SnGe (space group F-43m)
functional: DFT-PBEsol
near-Fermi-level density of states (DOS, window half-width ≈ 0.2 eV): 0.046 states/eV per atom

NiLaCa2Sr (space group P4/mmm), -2.25% biaxial strain in (100), no Poisson relaxation
functional: DFT (r2SCAN)
near-Fermi-level density of states (DOS, window half-width ≈ 0.2 eV): 0.716 states/eV per atom
elastic strain energy: 8.726 meV/atom
avg. in-plane stress (+ = tension): -1.801 GPa

GaCo2Ge2 (space group P-3m1)
functional: TM
heat of formation: -0.3 eV/atom

Hg5Se2Te3 (space group R3m)
functional: Stillinger-Weber (force field)
polycrystalline shear modulus in the Voigt-Reuss-Hill approximation: 15.73 GPa
Hill Young's modulus EH: 42.32 GPa
elastic constant C11: 68.72 GPa
elastic constant C12: 35.48 GPa
elastic constant C13: 32.76 GPa
elastic constant C33: 71.12 GPa

Sc2As (space group P4/nmm)
functional: mBEEF
near-Fermi-level density of states (DOS, window half-width ≈ 0.2 eV): 0.748 states/eV per atom

Ag3Au (space group I4/mmm)
functional: DFT-PBEsol
lowest zone-centre optic mode frequency (negative when imaginary): 99.54 1/cm

strontium acetylide (space group C2/m)
functional: DFT (r2SCAN)
static dielectric constant: 8

Cu2SrSiS3Se (space group P1)
functional: DFT-PBEsol
remark: without LO-TO splitting
ω_max(Γ): 492 1/cm